DFT results

O-vacancy defect in an a-Ga-Zn-O film composition of Ga:Zn = 2:1 (atomic), N = 168 atoms, sample 6 | r2SCAN + transition-state theory (remark: a learned potential made the glass; not checked against measurements) | diffusion activation energy of the defect (charge state +2, 100–400 °C) 1.02 eV | log₁₀(D₀ / cm² s⁻¹) for charge state +2, 100–400 °C -2.0
V_O in a-InGaZnO4, N = 168 atoms, sample 1 | HISS + transition-state theory with r2SCAN prefactors (remark: a learned potential made the glass; not checked against measurements; the highest saddle's energy is only estimated) | diffusion activation energy of the defect (charge state +2, 100–400 °C) 1.69 eV | log₁₀(D₀ / cm² s⁻¹) for charge state +2, 100–400 °C -1.2
an O vacancy in amorphous In-Ga oxide (In:Ga = 2:1), 180-atom sample no. 4 | HISS + transition-state theory with r2SCAN prefactors (remark: a learned potential made the glass; not checked against measurements; the highest saddle's energy is only estimated) | diffusion activation energy of the defect (charge state +2, 100–400 °C) 1.76 eV | log₁₀(D₀ / cm² s⁻¹) for charge state +2, 100–400 °C -0.7
O-vacancy defect in an a-In-Zn-O film composition of In:Zn = 1:2 (atomic), N = 156 atoms, sample 5 | HSE06 (relaxed in HSE06) + transition-state theory with r2SCAN prefactors (remark: a learned potential made the glass; not checked against measurements; the highest saddle's energy is only estimated) | diffusion activation energy of the defect (charge state +2, 100–400 °C) 1.04 eV | log₁₀(D₀ / cm² s⁻¹) for charge state +2, 100–400 °C -1.5
an O vacancy in amorphous In-Ga-Zn oxide (In:Ga:Zn = 4:1:1), 174-atom sample no. 4 | r2SCAN + transition-state theory (remark: a learned potential made the glass; not checked against measurements; corrected for the glass's own relaxation) | diffusion activation energy of the defect (charge state +2, 100–400 °C) 1.18 eV | log₁₀(D₀ / cm² s⁻¹) for charge state +2, 100–400 °C -0.9
O-vacancy defect in a-In-Ga-Zn-O of metal composition In:Ga:Zn = 1:2:1 (atomic), N = 171 atoms, sample 5 | HSE06 (relaxed in HSE06) + transition-state theory with r2SCAN prefactors (remark: a learned potential made the glass; not checked against measurements; corrected for the glass's own relaxation) | diffusion activation energy of the defect (charge state +2, 100–400 °C) 1.56 eV | log₁₀(D₀ / cm² s⁻¹) for charge state +2, 100–400 °C -1.1
O-vacancy defect in an a-In-Zn-O film composition of In:Zn = 5:1 (atomic), N = 174 atoms, sample 2 | r2SCAN + transition-state theory (remark: a learned potential made the glass; not checked against measurements) | diffusion activation energy of the defect (charge state +2, 100–400 °C) 1.04 eV | log₁₀(D₀ / cm² s⁻¹) for charge state +2, 100–400 °C -3.1
O-vacancy defect in a-In-Ga-Zn-O of metal composition In:Ga:Zn = 2:1:1 (atomic), N = 171 atoms, sample 4 | HSE06 (relaxed in HSE06) + transition-state theory with r2SCAN prefactors (remark: a learned potential made the glass; not checked against measurements; the highest saddle's energy is only estimated; corrected for the glass's own relaxation) | diffusion activation energy of the defect (charge state +2, 100–400 °C) 1.09 eV | log₁₀(D₀ / cm² s⁻¹) for charge state +2, 100–400 °C -1.8
H_i defect in amorphous In-Ga-Zn oxide, cation ratio In:Ga:Zn = 3:1:2, N = 168 atoms, sample 5 | r2SCAN + transition-state theory (remark: a learned potential made the glass; the activation energy is too high, to judge by measurements) | diffusion activation energy of the defect (charge state +1, 100–400 °C) 1.11 eV | log₁₀(D₀ / cm² s⁻¹) for charge state +1, 100–400 °C -1.6
H_i defect in amorphous In-Ga-Zn oxide, cation ratio In:Ga:Zn = 2:3:1, N = 174 atoms, sample 2 | DD-PBE0 + transition-state theory with r2SCAN prefactors (remark: a learned potential made the glass; the activation energy is too high, to judge by measurements) | diffusion activation energy of the defect (charge state +1, 100–400 °C) 1.47 eV | log₁₀(D₀ / cm² s⁻¹) for charge state +1, 100–400 °C -1.5
H_i defect in amorphous In-Ga oxide, cation ratio In:Ga = 1:1, N = 180 atoms, sample 6 | DD-PBE0 + transition-state theory with r2SCAN prefactors (remark: a learned potential made the glass; the activation energy is too high, to judge by measurements) | diffusion activation energy of the defect (charge state +1, 100–400 °C) 1.45 eV | log₁₀(D₀ / cm² s⁻¹) for charge state +1, 100–400 °C -1.1
H_i defect in amorphous Ga-Zn oxide, cation ratio Ga:Zn = 1:5, N = 150 atoms, sample 6 | HSE06 + transition-state theory with r2SCAN prefactors (remark: a learned potential made the glass; the activation energy is too high, to judge by measurements) | diffusion activation energy of the defect (charge state +1, 100–400 °C) 1.38 eV | log₁₀(D₀ / cm² s⁻¹) for charge state +1, 100–400 °C -1.6
interstitial H in amorphous In-Ga-Zn oxide (In:Ga:Zn = 5:1:6), 162-atom sample no. 6 | r2SCAN + transition-state theory (remark: a learned potential made the glass; the activation energy is too high, to judge by measurements) | diffusion activation energy of the defect (charge state +1, 100–400 °C) 1.04 eV | log₁₀(D₀ / cm² s⁻¹) for charge state +1, 100–400 °C -1.3
V_O in a-Ga2O3, N = 180 atoms, sample 7 | r2SCAN + transition-state theory (remark: a learned potential made the glass; not checked against measurements; corrected for the glass's own relaxation) | diffusion activation energy of the defect (charge state +2, 100–400 °C) 1.50 eV | log₁₀(D₀ / cm² s⁻¹) for charge state +2, 100–400 °C -1.1
O-vacancy defect in a-In-Ga-Zn-O of metal composition In:Ga:Zn = 2:1:2 (atomic), N = 161 atoms, sample 4 | r2SCAN + transition-state theory (remark: a learned potential made the glass; not checked against measurements; corrected for the glass's own relaxation) | diffusion activation energy of the defect (charge state +2, 100–400 °C) 1.40 eV | log₁₀(D₀ / cm² s⁻¹) for charge state +2, 100–400 °C -1.4
O-vacancy defect in an a-In-Ga-O film composition of In:Ga = 3:1 (atomic), N = 180 atoms, sample 8 | HISS + transition-state theory with r2SCAN prefactors (remark: a learned potential made the glass; not checked against measurements; the highest saddle's energy is only estimated; corrected for the glass's own relaxation) | diffusion activation energy of the defect (charge state +2, 100–400 °C) 1.90 eV | log₁₀(D₀ / cm² s⁻¹) for charge state +2, 100–400 °C 0.2